Calculations on a neutral Se vacancy (next to 3 Mo) in WMo3Se4Te4 (space group Pmm2) (24-atom cell) with RS-DDH yield a computed largest energy gap near the Fermi level of 0.479 eV and a computed occupied-unoccupied gap of 0.479 eV.
With DSH, we obtain for a neutral Cs vacancy (6-fold site) in Cs3CoH6 (space group Fm-3m) (30-atom cell) a computed occupied-unoccupied gap of 3.737 eV, a total magnetic moment per cell of 1 μB and a highest spin moment of any atom of 1.753 μB.
With mBEEF, we obtain for BaSr2CaSb2O (space group I4mm) a computed bandgap energy of 1.4 eV.
With HSE, we obtain for the $\mathrm{Ta_{Ti}}$ defect (site 2 of 3) in MgTi$_{5}$Ni$_{6}$ (space group C2/m, no. 12) (1-in-10 replacement) a substitution energy of 0.6 eV.
Calculations on the (11-20) surface of SrZn2 (space group P63/mmc) (8.7 Å film) with r²SCAN yield a work function of 3.2 eV.
Calculations on the $\mathrm{Ga_{Ti}}$ defect in MgTiF$_{6}$ (space group R-3, no. 148) (1-in-4 replacement) with r²SCAN+D3(BJ)-ATM (remark: doubtful: it includes the strain energy of another functional's geometry) yield a substitution energy of 8.0 eV.
Calculations on Ti$_{2}$Se$_{3}$(010) (space group P2$_{1}$/m, no. 11) (8.8 Å thick) with r²SCAN yield an E$_{surf}$ of 0.7 J/m².
Calculations on the $\mathrm{Cd_{Ag}}$ defect (next to 8 Ag, 2 Al and 2 In) in ordered Ag$_{3}$In$_{0.5}$Al$_{0.5}$ (space group P4/mmm, no. 123) (1-in-24 replacement) with r²SCAN yield a lattice parameter c of 8.360 Å, an average bond length at the dopant site (12 nearest neighbors) of 2.945 Å and a ΔV/V (per-atom volumes) of 0.622 %.
Calculations on La$_{3}$AuZn$_{2}$ (space group P4/mmm, no. 123) with r²SCAN yield a length of lattice vector a of 3.774 Å, a lattice parameter c of 11.18 Å, a ρ of 7.763 g/cm3, an average nearest-neighbor distance ⟨d$_{NN}$⟩ of 3.240 Å and a min. internuclear distance of 3.217 Å.
With HSE, we obtain for the neutral $\mathrm{V_{Sc}}$ defect (14-fold site) in Sc$_{3}$Se (space group P1, no. 1) (in the scandium-rich limit, using a cell of 32 atoms) (remark: doubtful: it includes the strain energy of another functional's geometry) an energy of formation of 1.9 eV.
Calculations on NbV2S6 (space group Cm) with rVV10 yield a bulk elastic modulus of 50 GPa.
With r²SCAN, we obtain for ordered CdS$_{0.125}$Se$_{0.375}$Te$_{0.5}$ (space group P3m1, no. 156) a length of lattice vector a of 4.464 Å and a lattice parameter c of 29.22 Å.
With GGA-PBEsol, we obtain for RbTlI$_{2}$ (space group R3m, no. 160) an electron effective mass m* of 0.35 m0.
With HSE03, we obtain for TiIrCoAl(110) (space group P4mm, no. 99) (4.3 Å thick) a computed bandgap energy of 0.0 eV.
Calculations on the neutral $\mathrm{V_{Ti}}$ defect (site 3 of 4) in Ti$_{7}$CN$_{6}$ (space group C2/m, no. 12) (42 atoms/cell) with r²SCAN yield a mean density of states in a window of roughly ±0.4 eV centred on E$_{F}$ of 0.320 states/eV per atom.
With rev-vdW-DF2, we obtain for C40 VSi$_{2}$(11-20) (space group P6$_{2}$22, no. 180) (9.8 Å thick) a mean density of states in a window of roughly ±0.2 eV centred on E$_{F}$ of 0.692 states/eV per atom.